Calculated properties

1. AlFe2Pd8 in C2/m, (001) surface plane, 5.8 Å thin film: DFT-r2SCAN WF 4.44 eV
2. AuY3Zn2 in P-3m1, (10-10) surface plane, 13.0 Å thin film: DFT-HSE06 WF 3.43 eV
3. CaGa2GePd in I4mm, (100) surface plane, 6.2 Å thin film: DFT-r2SCAN WF 4.01 eV
4. MgZr2, slab model of the (10-11) surface, approximately 14 Å thick, with Ca on the outermost Mg sites: WC WF 2.51 eV
5. BiIn3Sn in C2/m, (001) surface plane, 10.6 Å thin film: DFT-HSE06 WF 3.97 eV
6. N3NbZr3 in Cmcm, (001) surface plane, 9.2 Å thin film: DFT-PBEsol WF 2.99 eV
7. AgSnBi in I4mm, (100) surface, 6.7 Å film: DFT (LDA) WF 4.42 eV
8. SnTi2 in I4/mmm, (001) surface plane, 4.5 Å thin film: DFT-r2SCAN WF 3.35 eV
9. L12 uranium trialuminide, (111) surface plane, 9.7 Å thin film: DFT (LDA) (remark: not the ground state; doubtful) WF 3.82 eV
10. Ca2In in Pnma, (010) surface, 10.6 Å film: rev-vdW-DF2 WF 3.20 eV
11. Pd5Al2 in C2/c, (001) surface, 10.7 Å film: AM05 WF 4.47 eV
12. CuV9 in Cmmm, (010) surface plane, 5.9 Å thin film: r2SCAN+rVV10 WF 4.80 eV
13. PS2Se3Y6 in C2/m, (010) surface plane, 11.8 Å thin film: DFT-HSE06 WF 2.42 eV
14. Zr2Ti2C3 in C2/m, (001) surface, 5.3 Å film: DFT-r2SCAN WF 3.43 eV
15. Hf3Mn2Pd in P4/mmm, (110) surface, 6.7 Å film: DFT-PBEsol WF 4.25 eV
16. Nb5Se4 in I4/m, (110) surface plane, 7.0 Å thin film: BLYP WF 3.26 eV
17. S4SnTa in C2/m, freestanding sheet, 2 monolayers: rVV10 (remark: doubtful) WF 5.81 eV
18. CuFe2Ni3 in P4/mmm, (110) surface plane, 3.5 Å thin film: DFT-HSE06 (remark: doubtful) WF 4.33 eV
19. GeNi3Te2 in P63/mmc, freestanding sheet, 2 monolayers: DFT (LDA) WF 4.51 eV
20. Ti2GaC in R3m, (11-20) surface, 9.1 Å film: DFT-r2SCAN WF 2.89 eV
21. zirconium ditelluride (ZrTe2) in C2/m, (010) surface plane, 5.8 Å thin film: DFT-HSE06 (remark: doubtful: this k-mesh is coarse for a metal) WF 4.56 eV
22. Mg6La2Ge3, (10-10) film, about 7 Å thick (on the ordered crystal's own axes), with Sn for the outermost Ge: DFT (LDA) WF 4.01 eV
23. Sc4SrZn5 in P4/mmm, (110) surface plane, 7.2 Å thin film: DFT-HSE06 WF 3.61 eV
24. BiSc6Se3 in P21/m, (010) surface plane, 7.7 Å thin film: DFT-HSE06 WF 3.38 eV
25. AuSnSrZn2 in I4mm, (100) surface plane, 8.9 Å thin film: DFT-r2SCAN WF 3.28 eV
26. Ti2Ni in I4/mmm, (110) surface, 12.6 Å film: DFT-r2SCAN WF 3.94 eV
27. CoNiTiZn in F-43m, (110) surface plane, 10.2 Å thin film: DFT-HSE06 WF 4.49 eV
28. MgSn2 in C2/m, (001) surface plane, 8.6 Å thin film: DFT-PBEsol (remark: doubtful) WF 4.22 eV
29. N3VZr2 in Immm, (010) surface plane, 4.5 Å thin film: DFT-PBEsol WF 2.74 eV
30. LaPdSb2 in P4/nmm, (100) surface plane, 4.5 Å thin film: DFT-PBEsol WF 4.07 eV
31. Mn3Sn, slab model of the (10-10) surface, approximately 9 Å thick, with Pt on the outermost Sn sites: HSEsol (remark: doubtful: the result may owe much to the strain of another method's geometry) WF 4.49 eV
32. As2MnSc6 in P-62m, (10-10) surface plane, 12.5 Å thin film: DFT (LDA) WF 3.16 eV